DFT results

r2SCAN+rVV10 gives monoclinic AlNbO$_{4}$(110) covered by fcc Rh(110) (remark: this method failed a lab check: work of separation) a work of separation of 1.68 J/m².
r2SCAN+rVV10 gives trigonal La$_{2}$O$_{3}$(0001) covered by hexagonal Zn(0001) (remark: this method failed a lab check: work of separation) a work of separation of 0.705 J/m².
r2SCAN+rVV10 predicts that Fm-3m CaSe(100) on P-421m BaTe3(001) has a work of separation of 0.247 J/m², a shortest distance across of 3.32 Å and an interface dipole of -0.149 eV.
r2SCAN+rVV10 predicts that rhombohedral SrCN$_{2}$(11-20) covered by cubic PbSe(110) has a work of separation of 0.823 J/m², a shortest distance across of 2.53 Å and an interface dipole of 1.27 eV.
r2SCAN+rVV10 gives C2/m TaSb2(20-1) on Fm-3m MgO(100) (remark: this method failed a lab check: work of separation) a work of separation of 0.411 J/m².
r2SCAN+rVV10 predicts that tetragonal Mo$_{2}$B(101) covered by monoclinic Pd$_{5}$B$_{2}$(100) has a work of separation of 3.89 J/m², a shortest distance across of 2.26 Å and a contact potential of 0.303 eV.
r2SCAN+rVV10 gives orthorhombic AlTaO$_{4}$(010) covered by bcc Mo(110) (remark: this method failed a lab check: work of separation) a work of separation of 1.72 J/m².
r2SCAN+rVV10 predicts that orthorhombic CrB(010) covered by NiAs-type RhTe(10-10) has a work of separation of 2.23 J/m², a shortest distance across of 2.52 Å and a contact potential of 0.559 eV.
r2SCAN+rVV10 gives tetragonal CdSnP$_{2}$(101) covered by cubic CdSe(110) a work of separation of 0.726 J/m², a shortest distance across of 2.51 Å and an interface dipole of 0.498 eV.
r2SCAN+rVV10 predicts that cubic Ge(110) covered by β-YSF(10-10) has a work of separation of 0.789 J/m², a shortest distance across of 2.30 Å and an interface dipole of -0.0254 eV.
r2SCAN+rVV10 gives orthorhombic NbB(010) covered by bcc Na(100) a work of separation of 1.21 J/m², a shortest distance across of 3.21 Å and a contact potential of -1.45 eV.
r2SCAN+rVV10 gives rutile CoF$_{2}$(100) covered by orthorhombic CsS(011) a work of separation of 0.277 J/m², a shortest distance across of 2.91 Å and an interface dipole of -2.02 eV.
r2SCAN+rVV10 predicts that cubic La$_{2}$O$_{3}$(110) covered by marcasite-type OsSb$_{2}$(110) has a work of separation of 0.939 J/m², a shortest distance across of 2.04 Å and an interface dipole of 1.95 eV.
r2SCAN+rVV10 predicts that Cmcm YGe3(010) on F-43m BeSe(110) (remark: this method failed a lab check: work of separation) has a work of separation of 0.827 J/m².
r2SCAN+rVV10 predicts that orthorhombic InS(010) covered by tetragonal Bi$_{2}$O$_{2}$Te(101) has a work of separation of 0.304 J/m², a shortest distance across of 3.09 Å and an interface dipole of -0.917 eV.
r2SCAN+rVV10 gives hexagonal Ru(0001) covered by fcc Co(111) a work of separation of 4.83 J/m², a shortest distance across of 2.40 Å and a contact potential of 0.195 eV.
r2SCAN+rVV10 predicts that rhombohedral RbTbS$_{2}$(10-14) covered by hexagonal AlN(11-20), fit 2 has a work of separation of 0.848 J/m², a shortest distance across of 2.35 Å and an interface dipole of 1.04 eV.
r2SCAN+rVV10 gives half-Heusler VFeSb(110) covered by cubic TiN(100), fit 2 (remark: this method failed a lab check: work of separation) a work of separation of 1.81 J/m².
r2SCAN+rVV10 predicts that Pbcn CaNb2O6(100) on P63/mmc MoSe2(0001) has a work of separation of 0.342 J/m², a shortest distance across of 3.06 Å and an interface dipole of -0.907 eV.
r2SCAN+rVV10 predicts that Amm2 La4O4Se3(110) on F-43m AlP(110) has a work of separation of 1.43 J/m², a shortest distance across of 1.74 Å and an interface dipole of -0.619 eV.
r2SCAN+rVV10 gives cubic Li$_{2}$AgSb(110) covered by cubic NaCl(100) a work of separation of 0.343 J/m², a shortest distance across of 2.30 Å and an interface dipole of -0.420 eV.
r2SCAN+rVV10 predicts that cubic TmMg(100) covered by fcc Pt(100) has a work of separation of 5.35 J/m², a shortest distance across of 2.49 Å and a contact potential of 2.69 eV.
r2SCAN+rVV10 predicts that a RuAl(110) coating on polar orthorhombic hafnia-structured HfO$_{2}$(110) (remark: this method failed a lab check: a work of adhesion's change between two substrates) has a work of separation of 1.86 J/m², a work of adhesion (at most twice the metal's surface energy) of 1.86 J/m² and a contact angle of 108 degrees.
r2SCAN+rVV10 predicts that Pnma GeSe(100) on R-3m NaYS2(0001) has a work of separation of 0.341 J/m², a shortest distance across of 2.80 Å and an interface dipole of 0.866 eV.
r2SCAN+rVV10 predicts that rhombohedral NaInSe$_{2}$(11-20) covered by half-Heusler LiZnP(110), fit 2 has a work of separation of 1.01 J/m², a shortest distance across of 2.57 Å and an interface dipole of 0.204 eV.
r2SCAN+rVV10 predicts that cubic GaAs(110) covered by sulvanite-type Cu$_{3}$TaTe$_{4}$(100) has a work of separation of 0.505 J/m², a shortest distance across of 2.32 Å and an interface dipole of 0.234 eV.
r2SCAN+rVV10 gives Fm-3m KI(100) on Pnma Ca2Si(001) a work of separation of 0.383 J/m², a shortest distance across of 3.22 Å and an interface dipole of -0.964 eV.
r2SCAN+rVV10 predicts that P6/mmm ThNi2(0001) on P63/mmc MoTe2(0001) (remark: this method failed a lab check: work of separation) has a work of separation of 1.26 J/m².
r2SCAN+rVV10 gives P-4m2 InGaP2(100) [zincblende (110)] on P42/mnm SnO2(110), fit 3 a work of separation of 1.44 J/m², a shortest distance across of 1.66 Å and an interface dipole of -0.828 eV.
r2SCAN+rVV10 predicts that fcc Cu(111) covered by trigonal HfTe$_{2}$(0001), fit 2 has a work of separation of 1.05 J/m², a shortest distance across of 2.54 Å and a contact potential of -0.191 eV.
r2SCAN+rVV10 predicts that GaSe(0001) [P6$_{3}$/mmc] covered by cubic CeO$_{2}$(111) has a work of separation of 0.438 J/m², a shortest distance across of 3.39 Å and an interface dipole of 0.358 eV.
r2SCAN+rVV10 gives monoclinic Cu$_{2}$GeSe$_{3}$(010) covered by cubic ZnSe(110) a work of separation of 1.07 J/m², a shortest distance across of 2.39 Å and an interface dipole of -0.297 eV.